* Ta2VC3 in P-3m1, Va_Ta× center, 24-atom cell, from the pure elements: PBEsol E_f 4.65 eV